PET-OMAD-S (machine-learned potential) predicts that rhombohedral Cd3 Nb2 P1 Sb3 (No. 160) (remark: doubtful: the cell and its end members may not have kept one structure) has an E$_{mix}$ (ref. Nb$_2$Cd$_3$P$_4$ and Nb$_2$Cd$_3$Sb$_4$, both P$\bar{4}$3m) of -27.38 meV/atom.